Calculated properties

MoErO4Cl [C2/m, #12], oxygen monovacancy (V_O), site 4i at 0.46 0 0.2
functional: r²SCAN with HSE06 band edges
remark: further charges may be stable
emission bandwidth at 300 K for hole capture by a center of charge +1: 0.72 eV